formula; case; theory; remark; Bader charge of Hf (ground state) [e]; Bader charge of Hf (with the core hole, counting its charge) [e]
fluorinated (-111) face of monoclinic-phase HfO2 carrying 18.3 fluorine atoms per square nanometer; "surface Hf atom (bonded to 4 F and O, and to C of the adsorbate; 0.2 Å below the adsorbate-free surface's top heavy atom) beside reacted InMe3 (split into C2H6In (on F) and CH3 (on Hf)), 0.76 nm⁻² coverage"; r2SCAN on r2SCAN+rVV10 geometries; "the surface is metastable, as it has a lower form; other products may be lower"; 2.62; 2.75